| formula | symmetry | method | result |
|---|---|---|---|
| GaInAuLa | #216 | DFT (r2SCAN) | orbital-resolved DOS at E<sub>F</sub> for La 5d (eV⁻¹ per La atom) 0.37; orbital-resolved DOS at E<sub>F</sub> for La 4f (eV⁻¹ per La atom) 0.12; orbital-resolved DOS at E<sub>F</sub> for Au 5d (eV⁻¹ per Au atom) 0.069; orbital-resolved DOS at E<sub>F</sub> for In 5s (eV⁻¹ per In atom) 0.053; orbital-resolved DOS at E<sub>F</sub> for In 5p (eV⁻¹ per In atom) 0.23; orbital-resolved DOS at E<sub>F</sub> for Ga 4s (eV⁻¹ per Ga atom) 0.063 |
| AgCu<sub>3</sub>Pd<sub>4</sub> | #123 | DFT (r2SCAN) | orbital-resolved DOS at E<sub>F</sub> for Pd 4d (eV⁻¹ per Pd atom) 0.39; orbital-resolved DOS at E<sub>F</sub> for Cu 3d (eV⁻¹ per Cu atom) 0.31; orbital-resolved DOS at E<sub>F</sub> for Ag 4d (eV⁻¹ per Ag atom) 0.11 |